free-standing (-111) slab of monoclinic (P21/c) ZrO2 with 6 cation layers, 2×1 cell, bare, doped with 2 Al for Zr and 1 O vacancy per 89 Å² cell, dopants in the outermost cation layer / r2SCAN+rVV10 (remark: not checked against measurements) / solution energy (taking up corundum and giving off monoclinic ZrO2): 0.687 eV per Al / change on doping in the vacuum-level step (face near the dopants minus far face): -0.39 eV